Simulation summary

gas-phase dissociative electron attachment e⁻ + ZnEt(vinyl) → Zn(vinyl) + C2H5⁻; ωB97M-V//ωB97X-D3(BJ) (remark: not checked against measurements); thermochemical reaction threshold ΔE(0 K) 3.15 eV
a free-standing (01-12) film of 4 cation layers cut from α (corundum, R-3c) Ga2O3, indexed on a 5.0 × 5.0 × 13.4 Å cell, bare; HSE06 on r2SCAN+rVV10 geometries (remark: this method missed its lab check; the k-mesh can miss a band edge); bulk-referenced ionization potential (average of the two surfaces) 7.85 eV
P42/nmc tetragonal ZrO<sub>2</sub>:(Al,F), Al on 6.25% of cation sites, F on 3.12% of anion sites, stress-free, Zr<sub>30</sub>Al<sub>2</sub>O<sub>62</sub>F<sub>2</sub> SQS supercell, one configuration; r2SCAN+rVV10 (remark: this method missed its lab check); energy relative to the polar orthorhombic Pca2_1 phase 1.7 meV per formula unit
Hf at the Cu(111)/bcc Ta(110) coincidence interface, 1 solute per 0.78 nm², 14:10 surface unit cell match, twist angle 10.2°, Ta strain 3.1% and -2.7%; DFT (r2SCAN) (remark: not checked against measurements; an idealized interface, with no sites tried inside the Ta; the conductor would break within itself first); surface segregation energy of the solute at the Ta fracture surface relative to a substitutional site in bulk Cu (negative = favorable) 0.61 eV
α-quartz silica, C<sub>Si</sub>-H<sub>i</sub> pair, charge -1, atom: C with 1 H at 1.09 Å and 3 O at 1.40 to 1.41 Å, part of the defect; HSE06 ΔSCF on r2SCAN geometries (remark: such values missed their lab check); C 1s XPS chemical shift vs. C on the Si site (q = 0) -3.99 eV
amorphous In-Ga-Zn-O (In:Ga:Zn = 4:2:3), O atom (bonded to 1 In and 2 Zn; 3.71 Å from the defect) at an O vacancy holding one H (charge -1; as H on metal; the missing O was bonded to 2 In and 2 Zn; nearest metals Zn at 1.8 Å, Zn at 1.9 Å, In at 2.1 Å, In at 2.5 Å and Zn at 3.6 Å); DFT (r2SCAN) (remark: such values missed their lab check; a learned potential made the glass; it may ionize in a larger cell; metals trap two of the electrons, and in HSE06 such forms are almost never as stable as charge +1); ¹⁷O quadrupole coupling C_Q (eQV_zz/h) 5.04 MHz; η<sub>Q</sub> 0.55
acid dissociation [MoO<sub>2</sub>(C<sub>6</sub>H<sub>5</sub>O<sub>2</sub>)(OH)(H<sub>2</sub>O)] ⇌ [MoO<sub>2</sub>(C<sub>6</sub>H<sub>4</sub>O<sub>2</sub>)(OH)(H<sub>2</sub>O)]⁻ + H⁺ in water, ligand, in any protonation state: catecholate; DLPNO-CCSD(T)/CBS//B3LYP-D4 plus ωB97M-V/SMD solvation with no outer waters and a literature proton hydration energy (remark: the same calculation in ωB97M-V/SMD missed its lab check; the method's mean absolute error on like measurements is 4.4 log units); pK_a at 25 °C 0.7
gas-phase EI fragmentation GaH<sub>2</sub>Cl + e⁻ → [GaH<sub>2</sub>]⁺ + Cl + 2e⁻; B2GP-PLYP-D3(BJ)//ωB97X-D3(BJ) (remark: not checked against measurements); thermochemical reaction threshold ΔE(0 K) 11.50 eV
amorphous InGaZnO4 of low density (5.24 g/cm³), O atom (bonded to 1 In, 1 Ga and 1 Zn; 2.64 Å from the defect) at an O vacancy holding one H (charge -1; as H on metal; the missing O was bonded to 2 In, 1 Ga and 1 Zn; nearest metals Zn at 1.8 Å, Ga at 1.9 Å, In at 2.0 Å, In at 2.6 Å and In at 3.8 Å); DFT (r2SCAN) (remark: such values missed their lab check; a learned potential made the glass; it may ionize in a larger cell; metals trap two of the electrons, and in HSE06 such forms are almost never as stable as charge +1); ¹⁷O quadrupole coupling C_Q (eQV_zz/h) 5.35 MHz; η<sub>Q</sub> 0.28
gas-phase reaction Hf(SiH3)(NMe2)3 → Hf(SiH3)(NMe2)2 + NMe2; a collision-limit estimate on PBE0-D3(BJ) (remark: not checked against measurements); common logarithm of an upper bound on the high-pressure-limit rate constant in s⁻¹ at 200 °C -23.6; common logarithm of an upper bound on the high-pressure-limit rate constant in s⁻¹ at 300 °C -15.9; common logarithm of an upper bound on the high-pressure-limit rate constant in s⁻¹ at 400 °C -10.5
wurtzite ZnO (P63mc), In on Zn's site next to Sn on Zn's site, charge +1, atom: Sn with 4 O at 2.06 to 2.20 Å, part of the defect; DFT (r2SCAN); ground-state Bader charge of Sn 1.68 e
O vacancy in the vicinity of the a-InGaZnO<sub>4</sub>/a-HfO<sub>2</sub> interface, at a depth of 3.1 Å in amorphous HfO<sub>2</sub> from interface 1, 3-fold coordinated by Hf; HISS (remark: one site in one model; shallow levels aren't counted; a nearby site is lower; a lower state of another sort isn't counted; a lower structure may be missing); stable charge state across the a-InGaZnO<sub>4</sub> band gap 2 e
clean C54-TiSi<sub>2</sub>(001), Mo atom (bonded to 2 O and 2 Cl, and to 2 Si and Ti of the surface) of intact adsorbed MoO2Cl2, 0.64 nm⁻² coverage; PBEsol ΔSCF on r2SCAN+rVV10 geometries (remark: not checked against measurements; the thin slab distorts; the surface is metastable, as it has a lower form; partly dissociated, with a bond stretched by over 18%; at best metastable, as a reacted form is lower; less sure for a transition metal in a compound); Mo 3d5/2 core-level shift relative to Mo bonded to 2 O and 2 Cl in gas-phase MoO<sub>2</sub>Cl<sub>2</sub> after adding the work function of the adsorbate-free surface -6.99 eV
amorphous oxide of Ga and Zn in the atomic ratio 1:2, Zn atom (bonded to 4 O; 2.49 Å from the defect) at interstitial H (charge -1; as a hydroxyl; nearest metals Zn at 2.5 Å, Zn at 2.7 Å, Zn at 2.8 Å, Ga at 2.9 Å and Ga at 3.0 Å); LAK on r2SCAN geometries (remark: such values missed their lab check; a learned potential made the glass; it may ionize in a larger cell; metals trap two of the electrons, and in HSE06 such forms are almost never as stable as charge +1); ⁶⁷Zn quadrupole coupling constant (C_Q) 13.3 MHz
wurtzite GaN doped with 16.7% In on the cation sites, (0001) film, equibiaxial strain -2%, one SQS realization, cell contents Ga<sub>40</sub>In<sub>8</sub>N<sub>48</sub>; DFT (r2SCAN) (remark: not checked against measurements); cell parameter a 3.179 angstrom; c-axis lattice constant 5.329 angstrom
Al at the fcc Cu Σ13 (510)[001] symmetric tilt boundary, one segregated atom for every 0.98 nm² of boundary; DFT (r2SCAN) (remark: only its sign was checked against measurements); free-surface minus interface segregation energy per solute atom (Rice-Wang, negative = embrittling), with the solute at its as-cleaved surface site 0.12 eV; change in the Griffith work of interfacial separation due to the solute (solute left at the site where cleavage finds it) 0.02 J m⁻²
ZnS (zinc sulfide) (F-43m), intrinsic-type stacking fault on the (111) plane, in-plane biaxial strain of −2% (negative = compressive); DFT (r2SCAN) (remark: not checked against measurements); planar fault energy 7.0 mJ/m²
amorphous In-Ga-Zn-O (In:Ga:Zn = 5:1:6), O atom (of a hydroxyl; neighbours Zn at 2.10 Å (which has 4 O), In at 2.28 Å (5 O), In at 2.36 Å (6 O); H at 0.998 Å; 1.0 Å from the defect) at interstitial H (charge +1; as a hydroxyl; nearest metals Zn at 2.5 Å, In at 2.6 Å, In at 2.7 Å, In at 3.1 Å and Ga at 3.2 Å); r2SCAN ΔSCF (remark: a learned potential made the glass; without the cell's charged background, about 0.2 eV higher per unit of positive charge); O 1s core-level binding energy shift relative to the O average in the defect-free film 1.15 eV
gaseous MoO2Cl2(NHMe2)⁻, doublet, anion of: dichloro(dimethylamine)dioxomolybdenum; ωB97X-D3(BJ); centre-to-ligand Mo–O distance 1.714 angstrom; shortest center-to-ligand Mo-Cl distance 2.392 angstrom; longest centre–ligand distance r<sub>max</sub>(Mo–Cl) 2.410 angstrom; Mo–N distance 2.332 angstrom; Cl-Mo-Cl bond angle 93 °; smallest angle subtended at molybdenum by its chlorine and nitrogen neighbours 82 °
Al/F co-substituted polar orthorhombic Hf<sub>0.5</sub>Zr<sub>0.5</sub>O<sub>2</sub>, Al at 12.5% of the cation sublattice and F at 6.25% of the anion sublattice, fully relaxed (zero stress), one Hf<sub>14</sub>Zr<sub>14</sub>Al<sub>4</sub>O<sub>60</sub>F<sub>4</sub> SQS realization, single ferroelectric domain, Voigt axes 1 ∥ long lattice vector and 3 ∥ P counted from fluorite; hybrid DFT (HSE06) (remark: not checked against measurements; a more distorted form of the stress-free polar phase is lower; uncertain, as one strain is very soft); d<sub>33</sub> -4.7 pm/V; d<sub>31</sub> -15.8 pm/V; d<sub>32</sub> 0.5 pm/V; d<sub>15</sub> -25.6 pm/V; d<sub>24</sub> 5.4 pm/V
amorphous In-Ga-Zn-O (In:Ga:Zn = 5:1:3), O atom (bonded to 4 In; to 3 In and 1 Zn without the defect; 3.92 Å from the defect) at an O vacancy holding two H (charge +2; as one H on metal and a hydroxyl; the missing O was bonded to 3 In and 1 Zn; nearest metals In at 2.1 Å, In at 2.1 Å, In at 2.6 Å, Zn at 2.7 Å and In at 3.6 Å); HSE06 on r2SCAN geometries (remark: such values missed their lab check; a learned potential made the glass; includes a lasting rearrangement of the glass); ¹⁷O quadrupole coupling C_Q (eQV_zz/h) 2.73 MHz
gaseous GeCl2(NHMe2)⁺, doublet, cation of: dichloro(dimethylamine)germanium; ωB97X-D3(BJ); centre-to-ligand Ge–Cl distance 2.107 angstrom; Ge–N distance 2.006 angstrom; Cl-Ge-Cl bond angle 114 °; Cl–Ge–N angle 102 °
P42/nmc ZrO<sub>2</sub> in which germanium atoms grouped on neighbouring sites replace 12.5% of the host cations, fully relaxed Zr<sub>28</sub>Ge<sub>4</sub>O<sub>64</sub> supercell; r2SCAN+rVV10 (remark: not checked against measurements); calculated VBM–CBM gap (counting any defect levels) 4.21 eV
bare (0001)-oriented Ru, band of the symmetric Ru-F stretch of F bonded to three Ru (one mode per cell) at the reacting site before the step F* + H* → HF (earlier: HF dissociates at a bond to H), 1.0 nm² surface cell; r2SCAN+rVV10 (remark: not checked against measurements); surface-normal component of the infrared intensity per cell 7.0 km/mol